Calculated properties

## tin silicide (SnSi4) (Cm), (001) plane strained biaxially by -2.4%
PBEsol results
energy relative to the unstrained cell: 14.10 meV/atom
mean in-plane stress, positive in tension: -4.236 GPa

## monoclinic lithium metaborate, uniaxial strain ∥ [001]: -2.25%
CHGNet 0.3.0 (machine-learned potential) results
remark: doubtful: it relaxed to a cell whose proportions differ from the given one's by over 8%
energy relative to the unstrained cell: 0.355 meV/atom
uniaxial stress, positive in tension: -0.558 GPa

## gallium aluminum nitride (GaAlN2) (P3m1), (0001) plane strained biaxially by +1.5%
PBE results
energy relative to the unstrained cell: 6.325 meV/atom
mean in-plane stress, positive in tension: 6.056 GPa

## Cu2InGaO4 (P-3m1), +1.2% biaxial strain in the (0001) plane
MACE-MPA-0 (machine-learned potential) results
energy relative to the unstrained cell: 2.477 meV/atom
mean in-plane stress, positive in tension: 2.521 GPa

## intermetallic TaW6 (I4/mmm), (001) plane strained biaxially by +0.75%
PBE results
energy relative to the unstrained cell: 3.044 meV/atom
mean in-plane stress, positive in tension: 3.959 GPa

## Sn3Ge4Si5 (P3m1), -1.5% biaxial strain in the (0001) plane, other dimensions held
PBE results
energy relative to the unstrained cell: 5.561 meV/atom
mean in-plane stress, positive in tension: -2.396 GPa

## intermetallic Mn4HgPb (P-6m2), +2.4% equibiaxial strain in (10-10), other strain components zero
SevenNet-0 (machine-learned potential) results
energy relative to the unstrained cell: 8.280 meV/atom
mean in-plane stress, positive in tension: 2.869 GPa

## barium titanate (C2221), uniaxial ε_[001] = +1.5%, ε_⊥ = 0
rigid-ion Morse (force field) results
remark: doubtful
energy relative to the unstrained cell: 2.831 meV/atom
uniaxial stress, positive in tension: 4.489 GPa

## C14 YOs2 (P63/mmc), -4.5% equibiaxial strain in (0001), other strain components zero
PET-OMAD-S (machine-learned potential) results
energy relative to the unstrained cell: 120.4 meV/atom
mean in-plane stress, positive in tension: -27.82 GPa

## Sn2SSe (Amm2), -3% biaxial strain in the (001) plane, other dimensions held
LDA results
energy relative to the unstrained cell: 21.15 meV/atom
mean in-plane stress, positive in tension: -4.974 GPa

## aluminum tantalate (C2/m), (001) plane strained biaxially by -3.6%
PBE results
energy relative to the unstrained cell: 39.34 meV/atom
mean in-plane stress, positive in tension: -15.25 GPa

## HfV2H4 (I41/a), +1% biaxial strain in the (100) plane
MACE-MPA-0 (machine-learned potential) results
energy relative to the unstrained cell: 1.337 meV/atom
mean in-plane stress, positive in tension: 2.555 GPa